Computed values

1. Ca26CuF54 [Immm]: DFT (r2SCAN) (remark: the magnetic order is undecided) largest atomic moment 0.79 μB, magnetisation 0.01 T
2. VSe [P63/mmc]: DFT (r2SCAN) largest atomic moment 2.38 μB, magnetisation 0.00 T, lead of parallel spins over the best other order -240 meV per magnetic atom
3. GdHfGe [P4/nmm]: DFT (r2SCAN) largest atomic moment 7.30 μB, magnetisation 0.08 T, size of the spin polarisation at Fermi level 9 %, lead of parallel spins over the best other order -32 meV per magnetic atom
4. CoBe3 [P4/mmm]: DFT (r2SCAN) largest atomic moment 0.89 μB, magnetisation 0.00 T, size of the spin polarisation at Fermi level 0.00 %, lead of parallel spins over the best other order -59 meV per magnetic atom
5. Y2Co2Zn [Immm]: DFT (r2SCAN) largest atomic moment 1.43 μB, magnetisation 0.26 T, size of the spin polarisation at Fermi level 16 %, lead of parallel spins over the best other order 24 meV per magnetic atom
6. Zr2C [P-3m1]: DFT (r2SCAN) largest atomic moment 0.08 μB, magnetisation 0.00 T, size of the spin polarisation at Fermi level 0.00 %, lead of parallel spins over the best other order -13 meV per magnetic atom
7. GdNb2O6 [P-1]: r2SCAN+rVV10 largest atomic moment 6.86 μB, magnetisation 0.00 T
8. NiIr7N16 [P1]: HSEsol largest atomic moment 0.97 μB, magnetisation 0.00 T